Calculated properties

Crystal, Symmetry, System, Functional, Remark, Result
β-Ga2O3, C2/m, "N on O's site, threefold (two tetrahedral Ga neighbors) O site, neutral, 1 unpaired electron, 1e20 defects/cm³, averaged over directions", PBEsol (partly with r²SCAN force constants) + T-matrix and Boltzmann transport, the same calculation in r2SCAN missed its lab check; leaves out scattering by the defect's spin or reorientation, lattice thermal conductivity at 200 K 27.4 W/(m K); lattice thermal conductivity at 400 K 11.9 W/(m K); lattice thermal conductivity at 600 K 7.72 W/(m K)
gaseous Cu(hfac)2(CO), -, hfac: hexafluoroacetylacetonato, PBE0-D3(BJ), -, Cu-O distance (centre to ligand) 1.921 Å; Cu-C distance (centre to ligand) 2.708 Å; intrinsic atomic orbital charge on the central Cu 1.30 e; Bader charge on the central Cu 1.29 e
bare Pnma-NiSi(010) (shortest cell edge along b), -, "Cl atom (bonded to Mo, and to Ni of the surface) of intact adsorbed MoCl5, areal coverage of 0.89 per square nanometer", RPBE ΔSCF on r²SCAN+rVV10 geometries, "its lab check passed, but had no case like this; the thin slab distorts; the surface is metastable, as it has a lower form; partly dissociated, with a bond stretched by over 18%; at best metastable, as a reacted form is lower", "core-level Cl 2p3/2 binding energy (from the Fermi level, calibrated to one measured line) 198.42 eV"
Q³ α-cristobalite SiO2(101) surface (4.9 SiOH nm⁻²), -, "band of the antisymmetric C-H stretch of CH3 bonded to In (4 modes per cell) at the reacting site after the step O-H* + InMe3 → O-InMe2* + CH4, cell covering 1.6 square nanometres", GGA-PBEsol, "not checked against measurements; the product may have lower forms; rough, from few k-points", "infrared intensity (per cell, summed over both in-plane directions) 7.1 km/mol"
wurtzite Al0.75Sc0.25N in which Zn replaces 12.5% of the cations and 4.17% of the N sites are left vacant for charge compensation, -, "zero stress, one Al30Sc12Zn6N46 special quasirandom structure (SQS)", DFT-LDA, not checked against measurements, lattice constant a 3.237 Å; lattice constant c 4.936 Å
a 5-layer stack of WS2 in AbA CaC AbA BcB CbC stacking, -, "sites lettered from the bottom, anions in capitals", rev-vdW-DF2, not checked against measurements, spacing between the facing atomic planes of layers 1 and 2 (from the bottom) 3.051 Å; spacing between the facing atomic planes of layers 2 and 3 (from the bottom) 3.050 Å; spacing between the facing atomic planes of layers 3 and 4 (from the bottom) 3.050 Å; spacing between the facing atomic planes of layers 4 and 5 (from the bottom) 3.056 Å
gaseous TeH(SH)⁺, -, "doublet, cation of: hydrido(sulfanyl)tellurium", ωB97X-D3(BJ), -, harmonic wavenumber (mode 1 of 6 in ascending order) 402 cm-1; harmonic wavenumber (mode 2 of 6 in ascending order) 446 cm-1; harmonic wavenumber (mode 3 of 6 in ascending order) 628 cm-1; harmonic wavenumber (mode 4 of 6 in ascending order) 900 cm-1; harmonic wavenumber (mode 5 of 6 in ascending order) 2203 cm-1; harmonic wavenumber (mode 6 of 6 in ascending order) 2713 cm-1
In-Zn-O in the amorphous phase (In:Zn at. ratio 5:1), -, "O atom (of a hydroxyl; neighbours Zn at 2.06 Å (which has 4 O), In at 2.23 Å (6 O), In at 2.28 Å (5 O); H at 0.982 Å; 0.98 Å from the defect) at interstitial H (charge +1; as a hydroxyl; nearest metals In at 2.4 Å, Zn at 2.5 Å, In at 2.6 Å, Zn at 2.9 Å and In at 3.2 Å)", r²SCAN ΔSCF, "a learned potential made the glass; without the cell's charged background, about 0.2 eV higher per unit of positive charge", core-level O 1s binding-energy shift (relative to its element's mean in the defect-free film) 1.82 eV
Ca3Pd2, R-3, geometry optimized at the r²SCAN level, LAK, -, ballistic conductance per area (across the (0001) plane) 0.273 ×10¹⁵ S/m²; ballistic conductance per area (across the (10-10) plane) 0.226 ×10¹⁵ S/m²; ballistic conductance per area (across the (11-20) plane) 0.226 ×10¹⁵ S/m²; ballistic conductance per area (across the (10-11) plane) 0.234 ×10¹⁵ S/m²
"Si(100)-(2×1), with one F on each dimer atom", -, "Xe atom (no bond to the surface) of reacted XeF2 (split into Xe (with no bond to the surface) and 2 × F (on Si)), coverage 0.85 per nm²", HSE06 ΔSCF on r²SCAN+rVV10 geometries, "its lab check passed, but had no case like this; other products may be lower", "core-level Xe 3d5/2 binding energy (from the vacuum level of the adsorbate-free surface, calibrated to one measured line) 675.57 eV"
polar orthorhombic HfO2, Pca21, "O vacancy, charge -1, spin 1/2, on the O site with 4 Hf at a mean 2.18 Å, about C1 symmetry, nucleus: Hf with 6 O at 2.10 to 2.22 Å, 3.31 Å from the atom with the most spin", PBEsol on HSE06 geometries, "hardly checked against measurements for such a metal; the electron may be partly the host's own; the orbital term is left out, and may be large; the isotropic part lacks core polarization", isotropic ¹⁷⁷Hf hyperfine coupling a -8.12 MHz; axial ¹⁷⁷Hf hyperfine coupling b (A∥ = a + 2b) 5.41 MHz
clean W(110), -, "Mo atom (in Cl3Mo; bonded to 3 Cl, and to 4 W of the surface) of the adsorbed product of the step MoCl4* → MoCl3* + Cl* (earlier: MoCl5 dissociates at its bond to Cl), areal coverage of 0.88 per square nanometer", r²SCAN+rVV10, the product may have lower forms, shortest bond length Mo-Cl 2.39 Å; longest bond length Mo-Cl 2.71 Å; shortest bond length Mo-W (to the surface) 2.51 Å; longest bond length Mo-W (to the surface) 3.28 Å; height above the adsorbate-free surface's top heavy atom 2.0 Å